Computed values

Crystal; Symmetry; Functional; Result
Co3Ge7; Im-3m, no. 229; a learned potential, Reuss's bound at 300 K, on a structure that the potential relaxed and DFT didn't; Reuss bulk modulus at 300 K by a learned potential 122.1 GPa
LiBiS2; I41/amd, no. 141; HSE; calculated least direct gap 1.20 eV